surface of H3C–Si–Si(O)–Cl dimers strained by −1% by VASP (PBE, initial state) -> Si(2p) core-electron binding energy shift at the left atom -0.07 eV, Si 2p chemical shift for the right-hand atom 0.96 eV
silicon dimer with one fluorine atom bonded to each end by VASP (PBE, initial state) -> Si(2p) core-electron binding energy shift at the left atom 0.63 eV, Si 2p chemical shift for the right-hand atom 0.63 eV